Relaxed structures from a DFT study of Ca on Ga's site next to Fe on Ga's site in GaN (P63mc)

They can include metastable forms, forms that only their symmetry keeps from distorting, and reference structures, such as a clean host or a free molecule. Many lattices were held, and may come from another functional. Learned potentials proposed many of the starting structures, and made any amorphous part.

A supercell with the defect (1 Ca, 1 Fe, 76 Ga and 78 N atoms, charge +1, net moment 5 μB), relaxed in HSE06:
156
Lattice="11.1438 -2.7574 5.1846 -1.592 -8.2721 10.3692 6.3679 -5.5148 -10.3692" pbc="T T T"
N 7.963 -6.429 -8.406
Ga 6.372 -7.352 -7.774
N 9.555 -7.354 -5.825
N 12.741 -7.36 -5.836
N 6.384 -7.338 -5.816
N 4.79 -4.595 -5.815
Ga 6.385 -9.177 -5.188
Ga 4.781 -6.434 -5.187
Ga 7.974 -6.427 -5.202
Ga 11.149 -6.439 -5.197
N 11.154 -6.456 -3.253
N 6.374 -9.191 -3.235
N 9.553 -9.196 -3.235
N 12.739 -9.197 -3.228
N 15.922 -9.191 -3.225
N 4.777 -6.434 -3.232
N 7.974 -6.444 -3.217
N 3.178 -3.672 -3.237
N 6.362 -3.658 -3.217
Ga 4.78 -10.104 -2.598
Ga 7.962 -10.113 -2.595
Ga 11.144 -10.112 -2.593
Ga 14.331 -10.114 -2.59
Ga 6.35 -7.367 -2.59
Ga 9.58 -7.368 -2.594
Ga 12.744 -7.361 -2.588
Ga 15.921 -7.352 -2.588
Ga 4.75 -4.604 -2.592
Fe 7.917 -4.618 -2.638
N 7.658 -4.765 -0.837
N 11.317 -4.696 -0.703
N 6.364 -12.868 -0.639
N 4.761 -10.13 -0.644
N 7.958 -10.114 -0.641
N 11.138 -10.099 -0.641
N 14.342 -10.114 -0.64
N 3.167 -7.364 -0.645
N 6.316 -7.412 -0.646
N 12.768 -7.393 -0.641
N 9.551 -7.349 -0.641
N 4.695 -4.608 -0.647
N 3.18 -1.835 -0.64
Ga 4.784 -11.95 0.016
Ga 7.96 -11.95 -0.002
Ga 11.128 -11.93 -0.001
Ga 14.334 -11.948 -0.008
Ga 6.35 -9.232 0
Ga 9.549 -9.195 -0.003
Ga 12.748 -9.212 -0.004
Ga 7.902 -6.531 -0.035
Ga 11.19 -6.461 -0.021
Ga 4.748 -6.448 -0.006
Ga 14.335 -6.432 -0.01
Ga 3.135 -3.671 -0.001
Ga 6.25 -3.673 -0.033
Ca 9.48 -3.719 0.006
Ga 1.604 -0.908 0.015
N 14.329 -11.953 1.949
N 3.188 -9.191 1.947
N 9.547 -9.186 1.949
N 12.736 -9.199 1.949
N 1.592 -6.433 1.949
N 4.772 -6.433 1.945
N 7.954 -6.426 1.919
N 11.145 -6.437 1.945
N 6.369 -3.681 1.921
N 9.553 -14.708 1.952
N 4.779 -11.95 1.964
N 7.96 -11.949 1.953
N 11.135 -11.944 1.952
N 6.368 -9.198 1.952
N 3.175 -3.673 1.95
N 9.55 -3.677 2.311
Ga 6.373 -12.864 2.595
Ga 9.55 -12.867 2.592
Ga 12.728 -12.853 2.586
Ga 4.772 -10.11 2.591
Ga 7.961 -10.113 2.591
Ga 11.14 -10.107 2.586
Ga 14.323 -10.118 2.588
Ga 3.178 -7.355 2.588
Ga 6.353 -7.365 2.58
Ga 9.552 -7.352 2.581
Ga 12.738 -7.368 2.586
Ga 1.588 -4.6 2.595
Ga 4.755 -4.599 2.583
Ga 11.234 -4.644 2.646
Ga 3.185 -1.839 2.591
Ga 6.37 -1.834 2.581
Ga 7.87 -4.645 2.655
N 9.552 -12.869 4.548
N 12.732 -12.872 4.538
N 1.643 -10.111 4.542
N 4.79 -10.109 4.544
N 7.964 -10.109 4.547
N 11.141 -10.109 4.534
N 12.709 -7.358 4.539
N 3.19 -7.349 4.541
N 6.369 -7.347 4.53
N 9.541 -7.346 4.532
N 1.599 -4.594 4.545
N 4.779 -4.591 4.533
N 14.323 -15.618 4.579
N 6.379 -12.861 4.555
N 7.946 -4.604 4.578
N 11.153 -4.601 4.58
Ga 12.72 -14.697 5.197
Ga 14.321 -11.956 5.18
Ga 4.785 -11.94 5.166
Ga 7.972 -11.942 5.185
Ga 11.146 -11.943 5.173
Ga 3.205 -9.184 5.182
Ga 6.372 -9.185 5.172
Ga 9.557 -9.189 5.172
Ga 12.727 -9.197 5.181
Ga 7.955 -6.453 5.2
Ga 1.593 -6.435 5.179
Ga 4.776 -6.43 5.177
Ga 11.13 -6.45 5.198
Ga 3.185 -3.679 5.18
Ga 6.352 -3.669 5.199
Ga 9.551 -3.678 5.197
N 12.737 -14.706 7.144
N 11.154 -11.943 7.116
N 3.186 -9.183 7.137
N 6.356 -9.173 7.116
N 9.563 -9.185 7.116
N 1.589 -6.434 7.134
N 4.773 -6.428 7.128
N 7.962 -6.437 7.142
N 11.143 -6.431 7.143
N 7.933 -11.964 7.162
Ga 9.592 -12.898 7.767
Ga 12.74 -12.864 7.777
Ga 1.605 -10.107 7.773
Ga 4.78 -10.076 7.778
Ga 7.955 -10.06 7.767
Ga 11.142 -10.112 7.771
Ga 0.003 -7.352 7.774
Ga 9.554 -7.353 7.783
Ga 3.183 -7.344 7.772
Ga 6.362 -7.341 7.777
N 4.774 -10.107 9.731
N 11.148 -10.11 9.727
N 7.959 -9.912 9.667
N 3.179 -7.35 9.727
N 6.345 -7.305 9.727
N 9.578 -7.314 9.729
Ga 11.184 -11.963 10.345
Ga 9.561 -9.154 10.346
Ga 6.368 -9.137 10.349
Ga 3.178 -9.181 10.367
N 11.151 -11.948 12.317
N 6.366 -9.185 12.315
N 9.556 -9.189 12.316
Ga 7.962 -10.008 13.014

A supercell with the defect (1 Ca, 1 Fe, 76 Ga and 78 N atoms, charge +1, net moment 3 μB), relaxed in HSE06:
156
Lattice="11.1438 -2.7574 5.1846 -1.592 -8.2721 10.3692 6.3679 -5.5148 -10.3692" pbc="T T T"
N 7.965 -6.433 -8.403
Ga 6.365 -7.355 -7.787
N 9.553 -7.356 -5.822
N 12.741 -7.362 -5.838
N 6.381 -7.34 -5.818
N 4.786 -4.596 -5.818
Ga 6.385 -9.18 -5.188
Ga 4.778 -6.436 -5.194
Ga 7.969 -6.434 -5.227
Ga 11.154 -6.45 -5.201
N 11.151 -6.467 -3.258
N 6.375 -9.188 -3.233
N 9.549 -9.197 -3.235
N 12.735 -9.2 -3.226
N 15.921 -9.192 -3.232
N 4.78 -6.432 -3.234
N 7.982 -6.422 -3.216
N 3.189 -3.672 -3.237
N 6.391 -3.658 -3.224
Fe 7.887 -4.637 -2.665
Ga 4.773 -10.117 -2.593
Ga 7.959 -10.117 -2.592
Ga 11.145 -10.112 -2.59
Ga 14.334 -10.115 -2.596
Ga 6.336 -7.375 -2.586
Ga 9.588 -7.379 -2.591
Ga 12.749 -7.371 -2.584
Ga 15.917 -7.356 -2.602
Ga 4.744 -4.611 -2.592
N 7.641 -4.783 -0.945
N 11.348 -4.716 -0.708
N 4.713 -4.606 -0.651
N 6.364 -12.868 -0.631
N 4.764 -10.121 -0.638
N 7.958 -10.112 -0.637
N 11.138 -10.099 -0.637
N 14.342 -10.116 -0.641
N 3.173 -7.36 -0.643
N 6.326 -7.402 -0.646
N 9.56 -7.353 -0.644
N 12.77 -7.398 -0.637
N 3.187 -1.836 -0.634
Ca 9.486 -3.712 -0.079
Ga 4.771 -11.954 0.009
Ga 7.955 -11.952 -0.001
Ga 11.127 -11.929 0.008
Ga 14.335 -11.949 -0.006
Ga 6.351 -9.233 0.005
Ga 9.552 -9.201 0.005
Ga 12.751 -9.214 0
Ga 7.925 -6.553 -0.029
Ga 11.199 -6.462 0.003
Ga 4.751 -6.446 0
Ga 14.333 -6.429 -0.011
Ga 3.138 -3.669 0.002
Ga 6.245 -3.644 -0.031
Ga 1.593 -0.917 0.009
N 3.18 -9.189 1.95
N 4.772 -6.434 1.945
N 7.957 -6.415 1.907
N 6.381 -3.687 1.906
N 9.555 -14.707 1.958
N 14.33 -11.95 1.952
N 4.778 -11.945 1.967
N 7.961 -11.948 1.959
N 11.135 -11.945 1.963
N 6.369 -9.191 1.958
N 9.545 -9.186 1.957
N 12.738 -9.195 1.953
N 1.587 -6.438 1.952
N 11.151 -6.436 1.955
N 3.182 -3.678 1.952
N 9.552 -3.676 2.151
Ga 6.368 -12.867 2.579
Ga 9.55 -12.867 2.596
Ga 12.734 -12.864 2.592
Ga 4.769 -10.106 2.587
Ga 7.959 -10.112 2.593
Ga 11.143 -10.105 2.589
Ga 14.319 -10.119 2.59
Ga 3.177 -7.353 2.592
Ga 12.734 -7.358 2.591
Ga 6.364 -7.347 2.579
Ga 9.556 -7.341 2.58
Ga 1.589 -4.602 2.595
Ga 4.775 -4.598 2.581
Ga 7.968 -4.59 2.633
Ga 11.147 -4.592 2.624
Ga 3.186 -1.842 2.587
Ga 6.382 -1.838 2.578
N 6.369 -12.865 4.549
N 12.727 -12.867 4.545
N 1.643 -10.109 4.545
N 4.789 -10.106 4.544
N 11.14 -10.107 4.537
N 12.718 -7.36 4.544
N 3.19 -7.347 4.543
N 6.37 -7.346 4.527
N 9.54 -7.348 4.533
N 1.599 -4.596 4.546
N 4.779 -4.589 4.531
N 14.323 -15.608 4.582
N 9.539 -12.868 4.568
N 7.96 -10.118 4.564
N 7.939 -4.609 4.577
N 11.16 -4.607 4.582
Ga 4.775 -11.938 5.138
Ga 12.732 -14.703 5.191
Ga 7.948 -11.953 5.166
Ga 14.319 -11.954 5.182
Ga 11.145 -11.94 5.172
Ga 3.201 -9.181 5.184
Ga 6.367 -9.175 5.168
Ga 9.559 -9.184 5.169
Ga 12.729 -9.195 5.184
Ga 1.591 -6.436 5.183
Ga 4.777 -6.426 5.175
Ga 7.955 -6.438 5.197
Ga 11.134 -6.437 5.191
Ga 3.187 -3.685 5.178
Ga 6.365 -3.679 5.195
Ga 9.551 -3.677 5.164
N 12.729 -14.703 7.146
N 11.134 -11.942 7.116
N 3.183 -9.185 7.139
N 6.346 -9.164 7.11
N 9.555 -9.199 7.113
N 1.588 -6.434 7.138
N 4.769 -6.426 7.129
N 7.962 -6.443 7.145
N 11.143 -6.441 7.144
N 7.865 -11.996 7.227
Ga 9.62 -12.936 7.788
Ga 12.736 -12.866 7.782
Ga 1.59 -10.104 7.779
Ga 4.776 -10.061 7.778
Ga 11.138 -10.113 7.782
Ga 7.936 -10.012 7.786
Ga -0.005 -7.356 7.776
Ga 9.554 -7.354 7.787
Ga 3.179 -7.343 7.774
Ga 6.358 -7.328 7.784
N 4.78 -10.098 9.726
N 11.145 -10.112 9.732
N 7.959 -9.87 9.66
N 3.179 -7.347 9.73
N 6.341 -7.299 9.731
N 9.58 -7.313 9.733
Ga 11.184 -11.962 10.367
Ga 3.174 -9.175 10.372
Ga 9.562 -9.152 10.368
Ga 6.372 -9.127 10.373
N 11.15 -11.95 12.328
N 6.371 -9.183 12.324
N 9.555 -9.188 12.327
Ga 7.964 -10.109 12.993
